Relaxed structures from a DFT study of C substituting for Si at the coincidence interface of C54 TiSi2(001) with Ta-terminated WC-type TaN(0001)

They can include metastable forms and reference structures, such as a clean host or a free molecule. Learned potentials proposed many of the starting structures, and made any amorphous part.

A slab (CN57Si83Ta76Ti42), relaxed in r2SCAN with the first 59 atoms held:
259
Lattice="11.873 4.1324 0 2.3153 12.3972 0 0 0 34.83" pbc="T T F"
N 11.844 4.145 13.745
N 8.96 4.377 13.738
N 6.085 4.59 13.733
N 10.556 6.762 13.746
N 7.686 6.989 13.722
N 4.837 7.207 13.717
N 1.982 7.398 13.747
N 12.201 9.172 13.735
N 6.466 9.595 13.705
N 3.54 9.807 13.711
N 9.671 14.342 13.713
N 4.454 2.196 13.775
N 1.575 2.393 13.783
N 3.201 4.788 13.755
N 9.325 9.377 13.777
N 10.945 11.767 13.788
N 8.063 11.978 13.762
N 5.159 12.203 13.761
N 12.563 14.166 13.763
Ta 7.452 3.585 15.12
Ta 4.952 8.907 15.101
Ta 4.6 3.892 15.247
Ta 1.677 4.059 15.21
Ta 11.893 5.793 15.221
Ta 8.993 6.063 15.205
Ta 6.201 6.26 15.228
Ta 3.402 6.442 15.21
Ta 10.73 8.451 15.205
Ta 7.803 8.623 15.22
Ta 2.095 9.028 15.248
Ta 12.369 10.837 15.216
Ta 6.556 11.261 15.179
Ta 3.634 11.432 15.209
Ta 11.091 13.462 15.218
Ta 8.157 13.649 15.183
Ta 2.965 1.464 15.34
Ta 9.436 11.041 15.331
Ta 12.641 15.888 15.252
Si 10.111 5.504 17.448
Si 2.297 7.098 17.423
Si 11.968 9.564 17.449
Si 7.32 9.838 17.435
Si 5.025 10.939 17.399
Si 9.688 13.972 17.405
Si 5.088 2.686 17.46
Si 5.08 5.472 17.479
Si 7.348 7.04 17.46
Si 12.4 7.008 17.458
Ti 7.539 4.386 17.619
Ti 4.884 8.118 17.614
Si 2.646 9.87 17.597
Si 12.076 15.005 17.581
Ti 2.792 4.176 17.679
Ti 9.619 8.371 17.657
Ti 11.904 12.332 17.666
Ti 2.766 12.532 17.655
Ti 7.364 12.45 17.655
Si 2.771 1.491 17.88
Si 9.625 11.016 17.877
Ta 2.973 1.469 6.51
Ta 7.47 3.642 6.503
Ta 4.588 3.86 6.507
Ta 1.707 4.078 6.51
Ta 11.966 5.819 6.509
Ta 9.086 6.036 6.504
Ta 6.204 6.253 6.501
Ta 3.323 6.47 6.504
Ta 10.701 8.429 6.508
Ta 7.821 8.647 6.503
Ta 4.939 8.864 6.5
Ta 2.058 9.081 6.504
Ta 12.316 10.82 6.508
Ta 9.436 11.039 6.509
Ta 6.555 11.258 6.506
Ta 3.674 11.475 6.506
Ta 11.05 13.43 6.507
Ta 8.169 13.648 6.508
Ta 12.666 15.823 6.506
N 4.471 2.192 7.983
N 1.591 2.411 7.985
N 11.849 4.152 7.981
N 8.969 4.368 7.977
N 6.086 4.585 7.976
N 3.206 4.802 7.981
N 10.585 6.762 7.981
N 7.704 6.979 7.975
N 4.822 7.195 7.974
N 1.941 7.413 7.979
N 12.2 9.153 7.983
N 9.32 9.373 7.981
N 6.439 9.59 7.975
N 3.556 9.807 7.976
N 10.934 11.763 7.983
N 8.055 11.981 7.982
N 5.172 12.2 7.981
N 12.549 14.155 7.98
N 9.668 14.371 7.98
Ta 2.971 1.469 9.411
Ta 7.468 3.642 9.397
Ta 4.586 3.859 9.404
Ta 1.706 4.077 9.408
Ta 11.964 5.819 9.407
Ta 9.084 6.036 9.399
Ta 6.204 6.253 9.395
Ta 3.322 6.469 9.399
Ta 10.7 8.429 9.405
Ta 7.821 8.647 9.398
Ta 4.939 8.864 9.392
Ta 2.058 9.08 9.4
Ta 12.316 10.82 9.406
Ta 9.436 11.039 9.409
Ta 6.554 11.258 9.401
Ta 3.672 11.475 9.402
Ta 11.05 13.429 9.404
Ta 8.168 13.647 9.404
Ta 12.665 15.823 9.402
N 4.823 7.195 10.845
N 6.442 9.592 10.847
N 3.555 9.808 10.849
N 4.466 2.191 10.867
N 1.59 2.409 10.869
N 11.846 4.152 10.86
N 8.968 4.368 10.852
N 6.084 4.584 10.852
N 3.205 4.799 10.859
N 10.582 6.762 10.859
N 7.703 6.98 10.851
N 1.944 7.412 10.858
N 12.2 9.154 10.862
N 9.322 9.376 10.861
N 10.935 11.761 10.865
N 8.057 11.98 10.861
N 5.171 12.204 10.863
N 12.551 14.155 10.859
N 9.668 14.368 10.854
Ta 2.965 1.468 12.335
Ta 7.467 3.639 12.291
Ta 4.583 3.856 12.313
Ta 1.704 4.075 12.317
Ta 11.957 5.819 12.316
Ta 9.082 6.037 12.303
Ta 6.2 6.252 12.294
Ta 3.327 6.464 12.304
Ta 10.699 8.433 12.312
Ta 7.825 8.654 12.299
Ta 4.942 8.866 12.281
Ta 2.059 9.081 12.308
Ta 12.321 10.821 12.314
Ta 9.443 11.039 12.332
Ta 6.557 11.261 12.303
Ta 3.67 11.477 12.304
Ta 11.054 13.424 12.311
Ta 8.168 13.643 12.307
Ta 12.662 15.821 12.311
Ti 3.791 6.249 19.622
Ti 8.613 6.26 19.61
Si 8.688 3.516 19.695
Si 10.971 4.843 19.724
Si 1.406 4.868 19.7
Si 6.178 4.853 19.69
Si 11.004 7.617 19.686
Si 6.231 7.658 19.697
Si 3.725 8.992 19.709
Ti 6.151 10.381 19.697
Si 13.291 11.797 19.716
Ti 8.561 14.525 19.708
Ti 1.462 2.145 19.812
Si 3.913 3.477 19.789
Si 8.482 9.028 19.772
Ti 10.946 10.346 19.796
Si 3.853 11.785 19.805
Si 8.528 11.791 19.83
Si 6.188 13.107 19.836
Si 10.858 13.117 19.793
Ti 13.299 14.52 19.767
Si 8.532 4.884 21.81
Si 3.842 7.622 21.837
Si 8.602 7.631 21.831
Si 1.449 0.722 21.916
Ti 3.856 2.123 21.931
Si 1.507 3.546 21.924
Si 6.263 3.539 21.863
Si 3.796 4.876 21.855
Ti 1.435 6.248 21.856
Ti 6.193 6.256 21.856
Ti 10.969 6.252 21.884
Si 10.92 8.943 21.897
Si 6.114 8.978 21.853
Ti 3.784 10.363 21.896
Ti 8.547 10.366 21.917
Si 6.196 11.746 21.909
Si 10.958 11.764 21.88
Si 13.28 13.113 21.856
Si 8.495 13.159 21.897
Ti 10.906 14.549 21.857
Si 13.325 15.905 21.874
Ti 9.78 4.236 23.939
Si 12.13 13.81 23.916
Si 2.619 2.776 24.037
Si 7.384 2.836 23.998
Ti 5.023 4.157 24.022
Si 2.659 5.575 23.994
Si 7.429 5.565 24.005
Si 4.958 6.931 23.994
Si 9.737 6.996 23.992
Ti 2.606 8.327 23.987
Ti 7.364 8.315 23.979
Si 5.015 9.698 24.016
Si 9.801 9.657 24.023
Si 12.084 11.023 23.999
Si 2.568 11.102 24.032
Si 7.326 11.053 24.019
Ti 4.985 12.443 24.035
Ti 9.729 12.456 23.955
Si 0.302 1.459 24.064
Ti 12.149 8.343 24.077
Si 7.403 13.841 24.063
Si 12.115 15.195 25.924
Si 9.731 5.656 26.04
Si 9.63 10.985 25.995
Ti 2.689 4.191 26.141
Si 5.045 5.543 26.122
Si 2.549 6.931 26.097
Si 7.32 6.945 26.092
Si 7.35 9.691 26.148
Si 4.87 11.049 26.147
Ti 12.042 12.438 26.071
Si 9.787 13.809 26.052
Si 2.773 1.396 26.187
Si 12.285 6.954 26.158
Ti 4.894 8.319 26.194
Si 2.502 9.739 26.168
Ti 7.401 12.404 26.195
Ti 0.241 0.098 26.256
Si 5.082 2.788 26.311
Ti 7.492 4.184 26.251
Ti 9.744 8.289 26.271
Si 12.078 9.697 26.437
C 10.674 13.175 27.638
Si 9.941 4.238 28.057
Si 11.006 6.512 28.1
Ti 12.474 14.126 28.121
Ti 3.824 6.349 28.183
Ti 8.455 6.277 28.25
Si 6.295 7.583 28.199
Ti 10.635 11.231 28.215
Ti 1.658 2.158 28.34
Si 6.063 5.002 28.299
Si 1.462 7.406 28.306
Si 3.344 9.1 28.302
Si 8.355 9.149 28.273
Ti 5.973 10.218 28.266
Si 3.962 11.793 28.283
Ti 8.878 14.104 28.281
Si 3.858 3.637 28.367
Si 1.631 4.774 28.445
Si 6.194 13.026 28.376
Si 8.07 11.623 28.838
Si 7.907 3.794 29.153

A slab (N57Si84Ta76Ti42), relaxed in r2SCAN with the first 59 atoms held:
259
Lattice="11.873 4.1324 0 2.3153 12.3972 0 0 0 34.83" pbc="T T F"
N 11.844 4.145 13.745
N 8.96 4.377 13.738
N 6.085 4.59 13.733
N 10.556 6.762 13.746
N 7.686 6.989 13.722
N 4.837 7.207 13.717
N 1.982 7.398 13.747
N 12.201 9.172 13.735
N 6.466 9.595 13.705
N 3.54 9.807 13.711
N 9.671 14.342 13.713
N 4.454 2.196 13.775
N 1.575 2.393 13.783
N 3.201 4.788 13.755
N 9.325 9.377 13.777
N 10.945 11.767 13.788
N 8.063 11.978 13.762
N 5.159 12.203 13.761
N 12.563 14.166 13.763
Ta 7.452 3.585 15.12
Ta 4.952 8.907 15.101
Ta 4.6 3.892 15.247
Ta 1.677 4.059 15.21
Ta 11.893 5.793 15.221
Ta 8.993 6.063 15.205
Ta 6.201 6.26 15.228
Ta 3.402 6.442 15.21
Ta 10.73 8.451 15.205
Ta 7.803 8.623 15.22
Ta 2.095 9.028 15.248
Ta 12.369 10.837 15.216
Ta 6.556 11.261 15.179
Ta 3.634 11.432 15.209
Ta 11.091 13.462 15.218
Ta 8.157 13.649 15.183
Ta 2.965 1.464 15.34
Ta 9.436 11.041 15.331
Ta 12.641 15.888 15.252
Si 10.111 5.504 17.448
Si 2.297 7.098 17.423
Si 11.968 9.564 17.449
Si 7.32 9.838 17.435
Si 5.025 10.939 17.399
Si 9.688 13.972 17.405
Si 5.088 2.686 17.46
Si 5.08 5.472 17.479
Si 7.348 7.04 17.46
Si 12.4 7.008 17.458
Ti 7.539 4.386 17.619
Ti 4.884 8.118 17.614
Si 2.646 9.87 17.597
Si 12.076 15.005 17.581
Ti 2.792 4.176 17.679
Ti 9.619 8.371 17.657
Ti 11.904 12.332 17.666
Ti 2.766 12.532 17.655
Ti 7.364 12.45 17.655
Si 2.771 1.491 17.88
Si 9.625 11.016 17.877
Ta 2.973 1.469 6.51
Ta 7.47 3.642 6.503
Ta 4.588 3.86 6.507
Ta 1.707 4.078 6.51
Ta 11.966 5.819 6.509
Ta 9.086 6.036 6.504
Ta 6.204 6.253 6.501
Ta 3.323 6.47 6.504
Ta 10.701 8.429 6.508
Ta 7.821 8.647 6.503
Ta 4.939 8.864 6.5
Ta 2.058 9.081 6.504
Ta 12.316 10.82 6.508
Ta 9.436 11.039 6.509
Ta 6.555 11.258 6.506
Ta 3.674 11.475 6.505
Ta 11.05 13.43 6.507
Ta 8.169 13.648 6.508
Ta 12.666 15.823 6.506
N 4.471 2.192 7.983
N 1.591 2.411 7.985
N 11.849 4.152 7.981
N 8.969 4.368 7.977
N 6.086 4.585 7.976
N 3.206 4.802 7.981
N 10.585 6.762 7.981
N 7.704 6.979 7.975
N 4.822 7.195 7.974
N 1.941 7.413 7.979
N 12.2 9.153 7.983
N 9.32 9.373 7.981
N 6.439 9.59 7.975
N 3.556 9.807 7.976
N 10.934 11.763 7.983
N 8.055 11.981 7.982
N 5.172 12.2 7.981
N 12.549 14.155 7.979
N 9.668 14.371 7.98
Ta 2.971 1.469 9.411
Ta 7.468 3.642 9.397
Ta 4.586 3.859 9.404
Ta 1.706 4.077 9.408
Ta 11.964 5.819 9.407
Ta 9.084 6.036 9.399
Ta 6.204 6.253 9.395
Ta 3.322 6.469 9.399
Ta 10.7 8.429 9.405
Ta 7.821 8.647 9.398
Ta 4.939 8.864 9.392
Ta 2.058 9.08 9.4
Ta 12.316 10.82 9.406
Ta 9.436 11.039 9.409
Ta 6.554 11.258 9.401
Ta 3.672 11.475 9.401
Ta 11.05 13.429 9.404
Ta 8.168 13.647 9.404
Ta 12.665 15.823 9.402
N 4.823 7.195 10.845
N 6.442 9.592 10.847
N 3.555 9.808 10.849
N 4.466 2.191 10.867
N 1.59 2.409 10.869
N 11.846 4.152 10.86
N 8.968 4.368 10.852
N 6.084 4.584 10.852
N 3.205 4.799 10.859
N 10.582 6.762 10.859
N 7.703 6.98 10.851
N 1.944 7.412 10.858
N 12.2 9.154 10.862
N 9.322 9.376 10.861
N 10.935 11.761 10.864
N 8.057 11.98 10.861
N 5.171 12.204 10.863
N 12.551 14.155 10.859
N 9.668 14.368 10.854
Ta 2.965 1.468 12.334
Ta 7.467 3.639 12.291
Ta 4.583 3.855 12.313
Ta 1.704 4.075 12.317
Ta 11.957 5.819 12.316
Ta 9.082 6.037 12.303
Ta 6.2 6.252 12.294
Ta 3.327 6.464 12.304
Ta 10.699 8.433 12.312
Ta 7.825 8.654 12.299
Ta 4.942 8.866 12.281
Ta 2.059 9.081 12.308
Ta 12.321 10.821 12.314
Ta 9.443 11.039 12.332
Ta 6.557 11.261 12.303
Ta 3.67 11.477 12.304
Ta 11.054 13.424 12.311
Ta 8.168 13.643 12.307
Ta 12.662 15.821 12.311
Ti 3.791 6.25 19.612
Ti 8.61 6.254 19.618
Si 8.687 3.514 19.71
Si 6.18 4.843 19.689
Si 10.97 4.841 19.723
Si 1.406 4.876 19.688
Si 10.998 7.621 19.68
Si 6.229 7.656 19.691
Si 3.731 8.995 19.7
Ti 6.156 10.381 19.693
Si 13.294 11.808 19.718
Ti 8.565 14.521 19.72
Ti 1.46 2.144 19.8
Si 3.916 3.473 19.78
Si 8.487 9.028 19.774
Ti 10.945 10.358 19.801
Si 3.858 11.785 19.791
Si 8.536 11.796 19.837
Si 6.192 13.106 19.833
Si 10.866 13.124 19.813
Ti 13.302 14.523 19.775
Si 3.798 4.877 21.832
Si 8.545 4.874 21.84
Ti 6.211 6.245 21.841
Ti 1.428 6.253 21.847
Si 3.845 7.624 21.808
Si 8.609 7.624 21.835
Si 6.13 8.976 21.839
Si 1.447 0.725 21.898
Ti 3.86 2.122 21.919
Si 1.501 3.547 21.888
Si 6.285 3.531 21.883
Ti 10.972 6.25 21.87
Si 10.895 8.955 21.891
Ti 3.783 10.37 21.873
Ti 8.546 10.372 21.926
Si 6.201 11.742 21.899
Si 10.94 11.78 21.909
Si 13.263 13.123 21.867
Si 8.517 13.154 21.93
Ti 10.912 14.551 21.893
Si 13.32 15.915 21.888
Si 4.973 6.92 23.932
Si 0.289 1.434 24.047
Si 2.602 2.794 23.993
Ti 5.006 4.177 23.994
Ti 9.773 4.188 23.994
Si 2.659 5.577 23.968
Si 7.424 5.553 24.037
Si 9.722 6.947 23.987
Ti 2.63 8.319 23.961
Ti 7.369 8.311 23.972
Ti 12.132 8.307 24.005
Si 5.027 9.728 23.953
Si 9.789 9.664 24.036
Si 12.095 11.034 23.991
Si 2.577 11.086 24.03
Si 7.344 11.09 24.03
Ti 4.985 12.464 24.005
Ti 9.75 12.466 24.049
Si 12.149 13.837 23.969
Si 7.362 2.804 24.079
Si 7.402 13.855 24.05
Ti 4.982 8.327 26.039
Si 2.666 1.449 26.123
Ti 2.659 4.201 26.111
Si 4.996 5.603 26.093
Si 9.658 5.589 26.064
Si 2.563 6.943 26.086
Si 7.264 6.972 26.137
Si 12.223 6.968 26.114
Si 2.666 9.694 26.106
Si 7.4 9.703 26.117
Si 9.737 11.019 26.139
Si 4.942 11.075 26.118
Ti 12.128 12.439 26.088
Si 12.071 15.101 26.11
Si 5.022 2.835 26.19
Ti 9.748 8.256 26.23
Si 12.148 9.671 26.167
Ti 2.536 12.468 26.248
Ti 7.376 12.457 26.211
Ti 7.443 4.177 26.324
Si 9.824 13.824 26.272
Si 10.926 6.28 28.024
Si 9.736 4.042 28.135
Ti 3.736 6.372 28.217
Si 3.946 9.061 28.247
Si 8.39 9.053 28.243
Ti 6.222 10.486 28.23
Si 13.16 11.592 28.242
Si 3.915 11.71 28.238
Si 5.973 13.205 28.249
Ti 1.546 2.237 28.277
Si 3.885 3.59 28.269
Si 1.402 4.875 28.273
Si 5.937 5.115 28.301
Ti 8.38 6.29 28.281
Si 6.085 7.789 28.282
Ti 10.899 10.23 28.256
Si 8.783 11.7 28.265
Ti 13.369 14.275 28.265
Ti 8.462 14.406 28.32
Si 11.045 12.908 28.438
Si 7.649 3.889 29.235

A slab (CN57Si83Ta76Ti42), relaxed in r2SCAN with the first 59 atoms held:
259
Lattice="11.873 4.1324 0 2.3153 12.3972 0 0 0 34.83" pbc="T T F"
N 11.844 4.145 13.745
N 8.96 4.377 13.738
N 6.085 4.59 13.733
N 10.556 6.762 13.746
N 7.686 6.989 13.722
N 4.837 7.207 13.717
N 1.982 7.398 13.747
N 12.201 9.172 13.735
N 6.466 9.595 13.705
N 3.54 9.807 13.711
N 9.671 14.342 13.713
N 4.454 2.196 13.775
N 1.575 2.393 13.783
N 3.201 4.788 13.755
N 9.325 9.377 13.777
N 10.945 11.767 13.788
N 8.063 11.978 13.762
N 5.159 12.203 13.761
N 12.563 14.166 13.763
Ta 7.452 3.585 15.12
Ta 4.952 8.907 15.101
Ta 4.6 3.892 15.247
Ta 1.677 4.059 15.21
Ta 11.893 5.793 15.221
Ta 8.993 6.063 15.205
Ta 6.201 6.26 15.228
Ta 3.402 6.442 15.21
Ta 10.73 8.451 15.205
Ta 7.803 8.623 15.22
Ta 2.095 9.028 15.248
Ta 12.369 10.837 15.216
Ta 6.556 11.261 15.179
Ta 3.634 11.432 15.209
Ta 11.091 13.462 15.218
Ta 8.157 13.649 15.183
Ta 2.965 1.464 15.34
Ta 9.436 11.041 15.331
Ta 12.641 15.888 15.252
Si 10.111 5.504 17.448
Si 2.297 7.098 17.423
Si 11.968 9.564 17.449
Si 7.32 9.838 17.435
Si 5.025 10.939 17.399
Si 9.688 13.972 17.405
Si 5.088 2.686 17.46
Si 5.08 5.472 17.479
Si 7.348 7.04 17.46
Si 12.4 7.008 17.458
Ti 7.539 4.386 17.619
Ti 4.884 8.118 17.614
Si 2.646 9.87 17.597
Si 12.076 15.005 17.581
Ti 2.792 4.176 17.679
Ti 9.619 8.371 17.657
Ti 11.904 12.332 17.666
Ti 2.766 12.532 17.655
Ti 7.364 12.45 17.655
Si 2.771 1.491 17.88
Si 9.625 11.016 17.877
Ta 2.973 1.469 6.51
Ta 7.47 3.642 6.503
Ta 4.588 3.86 6.507
Ta 1.707 4.078 6.51
Ta 11.966 5.819 6.509
Ta 9.086 6.036 6.504
Ta 6.204 6.253 6.501
Ta 3.323 6.47 6.504
Ta 10.701 8.429 6.508
Ta 7.821 8.647 6.503
Ta 4.939 8.864 6.5
Ta 2.058 9.081 6.504
Ta 12.316 10.82 6.508
Ta 9.436 11.039 6.509
Ta 6.555 11.258 6.506
Ta 3.674 11.475 6.506
Ta 11.05 13.43 6.507
Ta 8.169 13.648 6.508
Ta 12.666 15.823 6.506
N 4.471 2.192 7.983
N 1.591 2.411 7.985
N 11.849 4.152 7.981
N 8.969 4.368 7.977
N 6.086 4.585 7.976
N 3.206 4.802 7.981
N 10.585 6.762 7.981
N 7.704 6.979 7.975
N 4.822 7.195 7.974
N 1.941 7.413 7.979
N 12.2 9.153 7.983
N 9.32 9.373 7.981
N 6.439 9.59 7.975
N 3.556 9.807 7.976
N 10.934 11.763 7.983
N 8.055 11.981 7.982
N 5.172 12.2 7.981
N 12.549 14.155 7.98
N 9.668 14.371 7.98
Ta 2.971 1.469 9.411
Ta 7.468 3.642 9.397
Ta 4.586 3.858 9.404
Ta 1.706 4.077 9.408
Ta 11.964 5.819 9.407
Ta 9.084 6.036 9.399
Ta 6.204 6.253 9.395
Ta 3.322 6.469 9.399
Ta 10.7 8.429 9.405
Ta 7.821 8.647 9.398
Ta 4.939 8.864 9.392
Ta 2.058 9.08 9.4
Ta 12.316 10.82 9.406
Ta 9.436 11.039 9.409
Ta 6.554 11.258 9.401
Ta 3.672 11.475 9.402
Ta 11.05 13.429 9.404
Ta 8.168 13.647 9.404
Ta 12.665 15.823 9.402
N 4.823 7.195 10.845
N 6.442 9.592 10.847
N 3.555 9.808 10.849
N 4.466 2.191 10.867
N 1.59 2.409 10.869
N 11.846 4.152 10.86
N 8.968 4.368 10.852
N 6.084 4.584 10.852
N 3.205 4.799 10.859
N 10.582 6.762 10.859
N 7.703 6.98 10.851
N 1.944 7.412 10.858
N 12.2 9.154 10.862
N 9.322 9.376 10.861
N 10.935 11.761 10.865
N 8.057 11.98 10.861
N 5.171 12.204 10.863
N 12.551 14.155 10.859
N 9.668 14.368 10.854
Ta 2.965 1.468 12.335
Ta 7.467 3.639 12.291
Ta 4.583 3.855 12.313
Ta 1.704 4.075 12.317
Ta 11.957 5.819 12.316
Ta 9.082 6.037 12.303
Ta 6.201 6.252 12.294
Ta 3.327 6.464 12.304
Ta 10.699 8.433 12.312
Ta 7.825 8.654 12.299
Ta 4.942 8.866 12.282
Ta 2.059 9.081 12.308
Ta 12.321 10.821 12.314
Ta 9.443 11.039 12.332
Ta 6.557 11.261 12.303
Ta 3.67 11.477 12.304
Ta 11.054 13.424 12.311
Ta 8.168 13.643 12.307
Ta 12.662 15.821 12.311
Ti 3.792 6.246 19.626
Ti 8.614 6.252 19.611
Si 8.682 3.503 19.704
Si 6.182 4.842 19.688
Si 10.968 4.831 19.717
Si 1.408 4.876 19.698
Si 10.999 7.623 19.671
Si 6.227 7.656 19.687
Si 3.727 8.987 19.712
Ti 6.152 10.378 19.697
Si 13.294 11.806 19.729
Ti 8.562 14.526 19.714
Ti 1.459 2.147 19.804
Si 3.918 3.484 19.799
Si 8.489 9.027 19.767
Ti 10.947 10.356 19.793
Si 3.85 11.78 19.794
Si 8.53 11.794 19.826
Si 6.193 13.113 19.835
Si 10.861 13.123 19.807
Ti 13.298 14.515 19.78
Si 8.553 4.867 21.807
Ti 6.196 6.249 21.828
Ti 10.969 6.249 21.848
Si 3.84 7.635 21.822
Si 8.61 7.625 21.823
Si 6.122 8.965 21.843
Si 1.439 0.73 21.896
Ti 3.84 2.125 21.934
Si 1.506 3.547 21.905
Si 6.257 3.538 21.881
Si 3.788 4.875 21.884
Ti 1.446 6.248 21.868
Si 10.911 8.953 21.881
Ti 3.788 10.371 21.885
Ti 8.541 10.375 21.907
Si 6.188 11.737 21.895
Si 10.956 11.771 21.893
Si 13.279 13.116 21.9
Si 8.523 13.155 21.897
Ti 10.914 14.541 21.896
Si 13.318 15.908 21.887
Si 7.462 5.587 23.937
Si 0.299 1.446 24.019
Si 2.606 2.832 24.044
Si 7.35 2.795 24.028
Ti 9.757 4.189 23.989
Si 4.976 6.874 23.983
Si 9.732 6.915 23.955
Ti 2.644 8.29 24.029
Ti 7.381 8.321 23.975
Ti 12.126 8.313 24.021
Si 5.035 9.726 23.976
Si 9.797 9.691 23.975
Si 2.571 11.083 24.023
Si 7.334 11.072 24.026
Si 12.111 11.05 23.996
Ti 9.743 12.45 24.002
Ti 4.975 12.466 23.995
Si 7.382 13.79 24.012
Si 12.142 13.843 23.999
Ti 5.05 4.257 24.079
Si 2.668 5.588 24.056
C 5.357 5.87 25.673
Ti 4.994 8.336 26.05
Si 2.614 1.465 26.133
Si 4.979 2.657 26.122
Si 9.637 5.573 26.119
Si 7.184 6.864 26.08
Ti 9.684 8.294 26.081
Si 7.414 9.7 26.139
Si 12.243 9.74 26.142
Si 9.798 11.014 26.097
Si 4.958 11.079 26.092
Ti 12.184 12.451 26.129
Si 12.04 15.2 26.128
Ti 7.201 4.211 26.167
Si 12.031 6.955 26.154
Si 2.664 9.703 26.156
Ti 7.359 12.431 26.188
Ti 2.525 12.465 26.213
Si 9.791 13.792 26.157
Ti 2.643 4.163 26.252
Si 2.663 6.86 26.298
Ti 5.001 6.089 27.607
Ti 1.264 1.995 28.25
Si 4.311 3.55 28.215
Ti 8.308 6.246 28.237
Ti 6.285 10.604 28.226
Si 8.768 11.58 28.213
Si 3.973 11.709 28.226
Ti 13.338 14.576 28.247
Si 8.603 3.406 28.259
Si 1.053 4.596 28.286
Si 10.616 4.984 28.28
Si 10.728 7.578 28.306
Si 8.565 8.967 28.282
Si 3.933 9.128 28.276
Ti 10.965 10.324 28.274
Si 10.924 13.074 28.303
Si 5.928 13.333 28.27
Ti 8.503 14.229 28.299
Si 6.196 8.119 28.479
Si 13.059 11.967 28.499
Si 6.536 4.364 28.84
